Compound & Symmetry & Case & Method & Remark & Result \\
\hline
InGaZnO4 & No. 10 & defect pair of an In monovacancy and N on the O site, Ga and Zn ordered in rows, charge +4, C1 symmetry, local vibrational mode: the 2nd highest of 5 & DFT-r2SCAN & its lab check passed, but had no case like this; the structure may be metastable in r2SCAN & harmonic wavenumber ν̃ 1274 1/cm; harmonic vibrational frequency with the defect's ¹⁴N replaced by ¹⁵N 1250 1/cm \\
a-SiO2 slab with 4.1 surface OH per nm² & - & reaction HCOOH → O2CH* + H* (by O-H scission, opening one of the surface's Si-O bonds), 1.45 nm² cell & r²SCAN+rVV10 & this method missed its lab check on barriers; a lower path may exist; one patch of a glass that a learned potential made; the slab has a lower form & activation energy from the adsorbed state 1.19 eV; transition-state energy referenced to the reactants at infinite separation 0.28 eV \\